compound; space group; case; method; remark; result
CuBiOTe; P4/nmm, no. 129; +0.75% uniaxial strain along [100]; PET-MAD-S 1.6 (machine-learned potential); -; "energy relative to the unstrained cell 0.318 meV/atom; uniaxial stress, positive in tension 0.691 GPa"
BiGaO3; Cm, no. 8; -1% biaxial strain in the (001) plane; MACE-MPA-0 (machine-learned potential); -; "energy relative to the unstrained cell 1.696 meV/atom; mean in-plane stress, positive in tension -2.022 GPa"
LaPdMnGe2; I-4m2; +2% biaxial strain in the (110) plane; SevenNet-0 (machine-learned potential); -; "energy relative to the unstrained cell 5.217 meV/atom; mean in-plane stress, positive in tension 2.166 GPa"
Al3AsSb2; P3m1, no. 156; -2.4% biaxial strain in the (0001) plane, other dimensions held; r2SCAN; -; "energy relative to the unstrained cell 15.46 meV/atom; mean in-plane stress, positive in tension -3.975 GPa"
2H-WSe2; P63/mmc; -3% uniaxial strain along [11-20]; rev-vdW-DF2; -; "energy relative to the unstrained cell 11.74 meV/atom; uniaxial stress, positive in tension -6.240 GPa"
Ga3AlP2Sb2; Cmm2, no. 35; +3% uniaxial strain along [001]; BLYP; -; "energy relative to the unstrained cell 5.083 meV/atom; uniaxial stress, positive in tension 2.022 GPa"
YZrIr2Al; I-4m2, no. 119; +2.4% uniaxial strain along [001]; r²SCAN+SOC; doubtful; energy relative to the unstrained cell 4.840 meV/atom
sodium cadmium phosphate; I-4, no. 82; +3% biaxial strain in the (100) plane, other dimensions held; MACE-MPA-0 (machine-learned potential); -; "energy relative to the unstrained cell 8.897 meV/atom; mean in-plane stress, positive in tension 2.780 GPa"